Calculated properties

According to PBE+D3(BJ), the neutral point defect Ga_Se (site 1 of 3) in GaIn3Se3S [P3m1] (32-atom cell, μi = μi(pure element)) has a ΔEf of 2.73 eV. According to r²SCAN+rVV10, the point defect Ta_Hf (site 1 of 2) in VTiHf2O8 [Pm] (site fraction 1/4) has a calculated widest gap in the density of states around EF of 2.233 eV and a calculated E_LUMO − E_HOMO of 0.000 eV.